Simulation summary

the aqueous conversion of [Fe(C2H5O7P2)(H2O)4]⁻ (octahedral, quintet, ligand bound by 2 phosphoryl O, protonated at alcohol O and phosphoryl O) to [Fe(C2H5O7P2)(H2O)5]⁻ (octahedral, quintet, ligand bound by 1 phosphoryl O, protonated at alcohol O and phosphoryl O), balanced by liquid water; ligand, in any protonation state: 1-hydroxyethane-1,1-diphosphonate | LC-ωPBE-D3(BJ)/SMD//B3LYP-D4 with no outer waters (remark: not checked against measurements) | standard Gibbs energy change at 25 °C 14.3 kJ/mol
indium gallium zinc oxide (ZnInGaO$_4$) [R3m], substitutional Ir impurity at the Zn site, ordered approximant, 1e20 defects/cc, each with charge +3, excl. free-carrier scattering, directional avg. | HSE06 (partly with r²SCAN force constants) + T-matrix and Boltzmann transport (remark: the same calculation in r2SCAN missed its lab check on dopants that give free carriers; the real, disordered material conducts heat much less well) | lattice thermal conductivity at 300 K (with only the defect's mass change) 18.7 W/(m K)
Co solute at the Ir Σ5(310)[001] STGB (fcc), sitting substitutionally on Ir positions, solute excess counted as 1.07 solute atoms per nm² | DFT-LDA (remark: the solute's site lies off the boundary plane; the functionals differ on the solute's moment) | magnetic moment of the Co solute 0.81 μB
aqueous-phase hydrolysis of the Si-C linkage by H$_3$O⁺ in the Si(CH$_3$)(OH)$_2$-CH$_3$ cluster representing a low-κ organosilicate dielectric, microsolvated by 3 additional H2O, c(etchant) = 1 mol/L, dissociative path | LC-ωPBE-D3(BJ)/SMD//B3LYP-D4 (remark: this method missed its lab check; no saddle was found, so a constrained structure stands in for it; probably too high, as the hydronium must stay beside the bond) | Gibbs energy of the second transition state relative to the separated reactants (Si-O forms, 25 °C) 124.7 kJ/mol
hexagonal lanthana, pair made of a substitutional Y impurity at the La site and a substitutional Al impurity at the La site, charge -1, spin 1/2, about Cs symmetry, nucleus: La with 7 O at 2.41 to 2.94 Å, 3.64 Å from the atom with the most spin, mean of 2 alike | HSE | net spin on the atom (in its Voronoi cell) 0.106 electrons | net s spin on the atom (in its PAW sphere) 0.001 electrons | net p spin on the atom (in its PAW sphere) 0.005 electrons | net d spin on the atom (in its PAW sphere) 0.041 electrons | net f spin on the atom (in its PAW sphere) 0.010 electrons
amorphous In-Ga-Zn oxide (In:Ga:Zn = 2:1:2), O atom (bonded to 1 Ga and 3 Zn; 3.36 Å from the defect) at an O vacancy (charge 0; the missing O was bonded to 1 In, 1 Ga and 1 Zn; nearest metals Ga at 1.6 Å, In at 1.6 Å, Zn at 2.0 Å, In at 3.3 Å and Zn at 3.4 Å) | HSE06 on r²SCAN geometries (remark: such values missed their lab check; a learned potential made the glass) | quadrupole coupling C_Q of ¹⁷O 3.23 MHz
amorphous InZnO_x (In/Zn = 1/5), O atom (of a hydroxyl; neighbours Zn at 1.97 Å (which has 5 O), Zn at 2.05 Å (5 O), Zn at 2.09 Å (5 O); H at 0.969 Å; 0.97 Å from the defect) at interstitial H (charge +1; as a hydroxyl; nearest metals Zn at 2.4 Å, Zn at 2.5 Å, Zn at 2.5 Å, Zn at 2.6 Å and Zn at 2.6 Å) | HSE06 on r²SCAN geometries (remark: such values missed their lab check; a learned potential made the glass; includes a lasting rearrangement of the glass) | quadrupole coupling C_Q of ¹⁷O -6.69 MHz | field-gradient asymmetry η 0.11
hydroxylated monoclinic HfO2(-111), with 2.3 terminal OH and 2.3 bridging OH per nm², O atom (in C3NiO3; bonded to C; one of 3 alike) of the adsorbed product of the step Ni(CO)4 → Ni(CO)3* + CO, coverage 0.76 per nm² | PBEsol ΔSCF on r²SCAN+rVV10 geometries (remark: not checked against measurements; the product may have lower forms; less sure, as electrons probably drifted into a level that the hole pulls down) | core-level O 1s binding-energy shift (relative to O bonded to C in gaseous Ni(CO)4) -1.64 eV
reaction Co(Me-amd)2* → Co(CH3NC(CH2)NCH3)(Me-amd)* + H* on Si-terminated CoSi2(111) precovered with 5.4 CH3 per nm², 1.49 nm² cell, Me-amd: N,N'-dimethylacetamidinate | harmonic transition-state theory on r²SCAN+rVV10//rev-vdW-DF2 (remark: the same calculation in rev-vdW-DF2 missed its lab check on clean surfaces' barriers; the surface itself rearranges; an adsorbed state may be short-lived; may be too fast, as any rise to the separated fragments isn't counted; may be bound too weakly, as this method favours another spin) | log10 of the forward rate constant in s⁻¹ (200 °C) -3.9 | log10 of the forward rate constant in s⁻¹ (300 °C) -1.1 | log10 of the forward rate constant in s⁻¹ (400 °C) 0.9
near-interface nitrogen vacancy in a-Al$_2$O$_3$/a-Si$_3$N$_4$, 4.1 Å from interface 2 in a-Si$_3$N$_4$, coordinated by 2 Si | r²SCAN (remark: one site in one model; the same calculation in HSE06 missed its lab check) | transition level above valence band of amorphous Si3N4 (+1/0) 2.05 eV | transition level above valence band of amorphous Si3N4 (0/-1) 2.38 eV
amorphous Ga2O3, O atom (bonded to 4 Ga; to 3 Ga without the defect; 2.11 Å from the defect) at an O vacancy holding one H (charge -1; as H on metal; the missing O was bonded to 3 Ga; nearest metals Ga at 1.7 Å, Ga at 1.7 Å, Ga at 2.0 Å, Ga at 3.3 Å and Ga at 3.3 Å) | LAK on r²SCAN geometries (remark: such values missed their lab check; a learned potential made the glass; metals trap two of the electrons) | quadrupole coupling C_Q of ¹⁷O 3.21 MHz
ScAl [Pm$\bar{3}$m], vacancy-mediated migration of Be, substituting for Sc, as a complex with a vacant Sc site | optB86b-vdW on r²SCAN geometries (remark: not checked against measurements; may not be converged with the cell's size) | solute-vacancy binding energy (positive if they attract) 0.20 eV
cobalt interstitial in amorphous GeSe, averaged over the lowest-energy site in each cell | r²SCAN+rVV10 on r²SCAN geometries (remark: not checked against measurements; a learned potential made the glass; an electronic state is unsure; charge or spin leaves the guest in some cells) | transition level above valence band (+1/0) 0.30 eV
*Rh(CH$_2$CHCH$_2$)(CO)$_2$ → *Rh(CH$_2$CHCH)(CO)$_2$ + *H on CO*-precovered Rh(211), 7.5 CO* nm⁻², slab area 1.07 × 10⁻¹⁴ cm² per cell | r²SCAN+rVV10//rev-vdW-DF2 (remark: the same calculation in rev-vdW-DF2 missed its lab check on clean surfaces' barriers; the barrier may be too high, as the path starts above the reactants' lowest state; the layer rearranges into a higher form than its reference, and a lower one may exist; the slab's lower magnetic state isn't used) | energy of the transition state relative to the gas-phase reactant -2.42 eV
cyclo[C(CHCH3)CHCHCHCH] adsorbed on Ni-terminated δ-Ni2Si(100) (axes b < a < c) precovered with 15.3 Si per nm², slab area 1.05 × 10⁻¹⁴ cm² per cell | rev-vdW-DF2 | net Bader charge on the adsorbate -1.07 e | work function change on adsorption -0.20 eV | highest harmonic wavenumber of the adsorbate 3132 cm-1
amorphous GaZnO_x (Ga/Zn = 1/1), Zn atom (bonded to 3 O and 1 H; to 4 O without the defect; 1.82 Å from the defect) at an O vacancy holding two H (charge 0; as two H on metals; the missing O was bonded to 1 Ga and 2 Zn; nearest metals Ga at 1.8 Å, Zn at 2.0 Å, Zn at 2.1 Å, Zn at 2.8 Å and Zn at 3.7 Å) | r²SCAN (remark: not checked against measurements; a learned potential made the glass; with the core hole its sign may differ) | initial-state Zn 1s binding-energy shift (relative to its element's mean in the defect-free film) 0.36 eV | initial-state Zn 1s binding-energy shift (relative to the same atom without the defect) 1.17 eV
S-covered Au(100) at a coverage of 3.0 S atoms/nm², starting from the clean surface, periodic surface cell, 1.34 nm² in area | r²SCAN+rVV10 | number of broken back bonds in the cell 0
a perfect crystal of CsCl-type NiAl, pulled normal to (112) at 0 K with the lateral lattice held and no shear, in its smallest cell, which allows no slip, tension positive | r²SCAN | normal stress (at 30% strain) 29.3 GPa | normal stress (at 33% strain) 28.9 GPa
4H-SiC(000-1), with one H on each top C atom, after adsorbing 2.0 H per nm², removal of one surface atom as SiH(g), 0.98 nm² cell | r²SCAN+rVV10 (remark: not checked against measurements; a rebuilt layer, which a real surface needn't reach; an upper bound; on the hexagonally stacked one of this polytype's two terraces) | removal energy (at the easiest site found, with any ligands taken from the surface) 9.18 eV
product adduct of the vapor-phase abstraction step Ga(CH$_3$)$_3$ + NH$_2$ → Ga(CH$_2$)(CH$_3$)$_2$ + NH$_3$, calculated as a doublet | PW6B95-D3(BJ)//ωB97X-D3(BJ) (remark: not checked against measurements) | enthalpy at 298 K relative to the separated reactants -90.4 kJ/mol
solid W(C11H19N2)2(NtBu)Cl2 (C11H19N2 has SMILES CC(C)(C)c1cc(C(C)(C)C)[n-]n1), molecular crystal, P21/c, Z = 4 per primitive cell, hypothetical packing taken from the Mo analogue, ordered model of a disordered structure | rev-vdW-DF2 (remark: this method missed its lab check on differences between like compounds; this functional's sublimation energies depend on the pseudopotentials) | static sublimation energy (no vibrations) 166.6 kJ/mol | sublimation enthalpy at 298 K (estimated as the static energy minus 2RT) 161.7 kJ/mol | energy to separate the crystal into unrelaxed molecules 176.4 kJ/mol | energy change of a free molecule on relaxing from its shape in the crystal -9.8 kJ/mol
P6₃mc phase of ZnO with 1.39% of its zinc atoms replaced by manganese (5.9×10²⁰ cm⁻³), regularly spaced neutral dopants, constrained to the pristine r2SCAN cell, no SO coupling | LAK on r²SCAN geometries (remark: not checked against measurements) | dopant scattering potential for electrons (rms matrix element times cell volume, between states 0.40 Å⁻¹ apart and 0.54 eV from the band edge) 25 eV Å³
gas-phase dissociation Nb(O)HEt2 → Nb(O)HEt + C2H5 | ωB97M-V//ωB97X-D3(BJ) (remark: not checked against measurements) | bond dissociation energy at 0 K 2.80 eV
oxidation by aqueous H$_2$SO$_5$ of the Si–H bond in SiGe modeled as a SiH$_2$(GeH$_3$)–H cluster, 3 additional explicit water molecules, 1 M preassociated etchant, single-step oxidation | ωB97M-V/SMD//B3LYP-D4 (remark: this method missed its lab check; the change with temperature is unreliable; B3LYP-D4 and ωB97M-V disagree, so the saddle may be misplaced; probably too high, as this functional overestimates saddles with a long O-O bond) | Gibbs energy barrier at 80 °C (largest rise from the reactants or any minimum reached first) 154.1 kJ/mol | log10 of the Eyring rate per bond in s⁻¹ (80 °C, 1 mol/L of preassociated etchant) -9.9 | Gibbs energy barrier at 130 °C (largest rise from the reactants or any minimum reached first) 161.7 kJ/mol | log10 of the Eyring rate per bond in s⁻¹ (130 °C, 1 mol/L of preassociated etchant) -8.0
the aqueous cleavage of the Ge-Se bond of GeH2(OH)-SeGeH3 (a cluster model of GeSe) by HF, 3 further explicit waters, etchant at 1 mol/L, associative path | PBE0-D3(BJ)/SMD//B3LYP-D4 (remark: this method missed its lab check; the change with temperature is unreliable) | log10 of the Eyring rate per bond in s⁻¹ (80 °C, 1 mol/L of etchant) 1.9
tetragonal SrTiO3 [I4/mcm], Ag on Ti's site, net spin 2 μB at charge -1 and 1 μB at charge -2 | r²SCAN + one-dimensional multiphonon theory with HSE06 coupling (remark: the carrier changes its orbital on the way; depends on the cell's size; may include a distortion of the host itself; from an extrapolated curve; depends on where the coupling is taken; such values missed their lab check badly, and real capture can be far faster) | direct multiphonon capture cross-section at 300 K (electron capture at charge -1) 3.2e-15 cm²
TiSi2 [Cmcm], free-standing 0.8 nm thick (110) film, 14 atomic layers, both faces Si-terminated and cut 0.40 Å above the next Si layer, 300 K, current along [1-10] | PBEsol on rescaled r²SCAN geometries (remark: not checked against measurements) | ballistic conductance per width 4.07 G₀/nm | ballistic conductance per cross-sectional area 0.398 ×10¹⁵ S/m² | ratio to the bulk's ballistic conductance per area 1.58 | ratio to the bulk's conductivity (at the same constant relaxation time) 1.12
amorphous Ga-Zn oxide (Ga:Zn = 1:5), Zn atom (bonded to 4 O at 1.92 to 2.07 Å), defect-free, quenched sample 6 | HSE06 on r²SCAN geometries (remark: such values missed their lab check; a learned potential made the glass) | quadrupole coupling C_Q of ⁶⁷Zn -18.1 MHz
amorphous solid Cr$_3$Si, melt-quenched, ferromagnetic initial moments, static lattice, two-current model | PBEsol + Kubo-Greenwood (remark: this method missed its lab check on glasses; spin mixing could raise it; from only one cell; a learned potential made the glass) | residual resistivity 142 μΩ cm
a-SiO$_2$ with OH:Si = 1:6 (Si$_{36}$O$_{75}$H$_6$ cell), reaction Si-O + CH3OH → Si-OCH3 + H-O of one molecule with one Si-O bond, single 1.63 Å bond picked for low TS energy, attacked Si 4-fold coordinated by O, leaving O 2-fold coordinated by Si, bond angle at that O 138° | transition-state theory on r²SCAN+rVV10 (remark: not checked against measurements; the glass is a bond-switching model; no tunnelling or back reaction) | log10 of the prefactor in s⁻¹ (including the zero-point term, 900 °C) 13.5
α-Al2O3 [R-3c], vacancy of O next to a vacancy of O, net spin 1 μB at charge +1 and 0 μB at charge 0 | r²SCAN (remark: such energies were too low in their lab check) | vertical emission energy if radiative (electron capture at charge +1) 2.43 eV | vertical photoionization energy (electron release from charge 0) 4.75 eV | vertical emission energy if radiative (hole capture at charge 0) 2.41 eV | vertical photoionization energy (hole release from charge +1) 4.72 eV
amorphous In-Ga-Zn-O (In:Ga:Zn = 1:2:1), Ga atom (bonded to 4 O at 1.85 to 1.91 Å) (the lower in coupling of 2 such), quenched structure 5, no defects | HSE06 on r²SCAN geometries (remark: such values missed their lab check; a learned potential made the glass) | quadrupole coupling C_Q of ⁷¹Ga 20.9 MHz